We ran r2SCAN+SOC on a neutral interstitial H atom in Bi3Pd2Ba (space group R-3m) (24-atom cell) and found that its D(E) averaged from about 0.4 eV below to about 0.4 eV above EF is 0.345 states/eV per atom.
When an Au substitutional on Pt in PtBaSi3 (space group I4mm) (1 in 5) is calculated with r2SCAN+rVV10, the D(E) averaged from about 0.4 eV below to about 0.4 eV above EF is 0.304 states/eV per atom.
When GaIn2Rh4Ti (space group P4/mmm) is calculated with DFT (r2SCAN), the D(E) averaged from about 0.4 eV below to about 0.4 eV above EF is 0.508 states/eV per atom.
When N substituting for O (site 3 of 4) in Ti6O7 (space group C2/m) (1 in 14) is calculated with r2SCAN+D3(BJ)-ATM, the D(E) averaged from about 0.4 eV below to about 0.4 eV above EF is 0.405 states/eV per atom.
When Nb3Te4 (space group P63/m) is calculated with r2SCAN+SOC, the D(E) averaged from about 0.4 eV below to about 0.4 eV above EF is 0.414 states/eV per atom.
When YV6Sn6 (space group P6/mmm) is calculated with r2SCAN+SOC, the D(E) averaged from about 0.4 eV below to about 0.4 eV above EF is 0.563 states/eV per atom.
When a Pd substitutional on Nb in NbS (space group P3m1) (1 in 18) is calculated with GFN1-xTB (tight binding) (remark: doubtful: it relaxed to a cell whose proportions differ from the given one's by over 8%), the D(E) averaged from about 0.4 eV below to about 0.4 eV above EF is 1.432 states/eV per atom.
When a neutral N interstitial in Sc3TiN4 (space group Cmmm) (32-atom cell) is calculated with r2SCAN+rVV10, the D(E) averaged from about 0.4 eV below to about 0.4 eV above EF is 0.184 states/eV per atom.
When a Nb substitutional on Ta in Ta2Ti3C4 (space group C2/m) (1 in 6) is calculated with r2SCAN-L, the D(E) averaged from about 0.4 eV below to about 0.4 eV above EF is 0.342 states/eV per atom.
When a Si substitutional on As in UAsSb (space group P4/nmm) (1 in 8) is calculated with DFT-PBEsol, the D(E) averaged from about 0.4 eV below to about 0.4 eV above EF is 1.943 states/eV per atom, the spin polarisation near the Fermi level is 3.43 %, the total spin moment per cell is 0.734 Bohr magnetons and the highest spin magnetic moment among all atomic sites is 1.612 Bohr magnetons.
When a Pt substitutional on Ta in C15 Co2Ta (1 in 8) is calculated with mBEEF, the D(E) averaged from about 0.4 eV below to about 0.4 eV above EF is 0.999 states/eV per atom, the spin polarisation near the Fermi level is -4.39 %, the total spin moment per cell is 21.14 Bohr magnetons and the highest spin magnetic moment among all atomic sites is 1.465 Bohr magnetons.
We ran optPBE-vdW on a Ge substitutional on C in CV2 (space group P-3m1) (1 in 9) and found that its D(E) averaged from about 0.4 eV below to about 0.4 eV above EF is 0.706 states/eV per atom.
When a Pb substitutional on Mo in C11b MoGe2 (20% Pb) is calculated with hybrid DFT (HSE06), the D(E) averaged from about 0.4 eV below to about 0.4 eV above EF is 0.345 states/eV per atom.
We ran hybrid DFT (HSE06) on a neutral Mo-on-W antisite in Ta6WMo (space group I4/mmm) (32-atom cell) and found that its D(E) averaged from about 0.4 eV below to about 0.4 eV above EF is 0.898 states/eV per atom.
When a N substitutional on O (next to 6 Cd) in HgCd4O5 (space group C2/m) (1 in 15) is calculated with hybrid DFT (HSE06) (remark: doubtful: a missing or small moment may come from starting with too little spin, or none), the D(E) averaged from about 0.4 eV below to about 0.4 eV above EF is 0.238 states/eV per atom.
When Au16Al7Ge (space group Fmmm) (close pair) is calculated with DFT (LDA), the D(E) averaged from about 0.4 eV below to about 0.4 eV above EF is 0.245 states/eV per atom.